{"compound": "TiCu3AgAl", "space_group": "Amm2", "method": "LAK", "remark": "doubtful: it includes the strain energy of another functional's geometry", "formation enthalpy [eV atom⁻¹]": -0.03}
{"compound": "CoNiAgAl3", "space_group": "I4/mmm", "method": "DFT-LDA", "formation enthalpy [eV atom⁻¹]": -0.46}
{"compound": "Nb2Co3Ir3", "space_group": "Fmmm", "method": "BEEF-vdW", "formation enthalpy [eV atom⁻¹]": -0.37}
{"compound": "ScIn2Se4", "space_group": "R-3m", "system": "sheet, 1 layer", "method": "r²SCAN+D3(BJ)", "formation enthalpy [eV atom⁻¹]": -1.00}
{"compound": "Hf2Ni2Sn", "space_group": "P42/mnm", "method": "HSE", "remark": "doubtful: it includes the strain energy of another functional's geometry", "formation enthalpy [eV atom⁻¹]": -0.61}
{"compound": "SnZnHg2S4", "space_group": "P-42m", "method": "DFT-LDA", "formation enthalpy [eV atom⁻¹]": -0.36}
{"compound": "Hf2Nb2C3", "space_group": "C2/m", "method": "r²SCAN", "formation enthalpy [eV atom⁻¹]": -0.90}
{"compound": "KHfO3", "space_group": "C2/c", "method": "r²SCAN", "formation enthalpy [eV atom⁻¹]": -2.80}